Computed values

Task: estimate the r²SCAN result for hexagonal close-packed aluminium.
Answer: modulus of elasticity in shear 29 GPa and Young's modulus E 80 GPa
Measurements on Al (Fm-3m) find a Young's modulus of 70.3 GPa (99% purity). Measurements on Al (fcc, Fm-3m) find a shear modulus of 25 GPa (298 K).

Q: What does r²SCAN give for MnNi₂Pt₃ (space group Cmmm)?
A: The modulus of elasticity in shear is 96 GPa and the Young's modulus E is 252 GPa.